[RPBE] As dangling bond (backed by two Ga and one As) near the interface of Al2O3 on As-terminated GaAs(001), 1.6 Å into the GaAs from interface 2, the lower As-terminated (001) face of GaAs against Al2O3, total charge 0, reaction: As• + H2 → As-H + H (remark: one path at one site in one model; the bonds that change differ from those named; the released atom ends up bonded, not free; not checked against measurements): energy of the transition state relative to the neutral passivated site alone and a free H atom = -1.87 eV, energy of the final state relative to the neutral passivated site alone and a free H atom = -1.94 eV